Task: estimate the r²SCAN ΔSCF on r²SCAN+rVV10 geometries result for a surface O atom (bonded to H and Si; donating an H bond to S; 1.3 Å below the adsorbate-free surface's top heavy atom) beside reacted EtSH (split into C3H8S (with CH3 from the slab, with no bond to the surface) and H (on O)) on (101)-oriented α-cristobalite SiO2 with 4.9 × 10¹⁴ surface OCH3 groups/cm² (at a coverage of 0.61/nm²) (remark: its lab check passed, but had no case like this; other products may be lower).
Answer: O 1s core-level binding energy (CLBE, from the surface's pre-adsorption vacuum level, aligned to one measured peak) 536.53 eV, O 1s BE shift from the substrate signal -0.32 eV, O 1s CLS in the initial-state approximation, relative to the substrate peak -0.41 eV and final-state contribution to the O 1s core-level shift relative to the substrate peak 0.09 eV

Task: estimate the r²SCAN ΔSCF on r²SCAN+rVV10 geometries result for an O atom (bonded to H and C, and to Hf of the surface; donating an H bond to O) of intact adsorbed iPrOH on hydroxylated monoclinic HfO2(001) surface (7.6 bridging OH/nm²) (at a coverage of 0.95/nm²) (remark: its lab check passed, but had no case like this).
Answer: O 1s core-level binding energy (CLBE, from the surface's pre-adsorption vacuum level, aligned to one measured peak) 538.34 eV, O 1s BE shift from the substrate signal 3.04 eV, O 1s CLS in the initial-state approximation, relative to the substrate peak 1.78 eV and final-state contribution to the O 1s core-level shift relative to the substrate peak 1.26 eV